First-principles data

MnO3V in P-1
functional: r²SCAN+U
average on-site IFC (Mn): 146 N/m
average on-site IFC (V): 368 N/m
average on-site IFC (O): 197 N/m

Ag3Sn in Imm2
functional: PBEsol + spin-orbit coupling
highest phonon energy ħω_max: 21 meV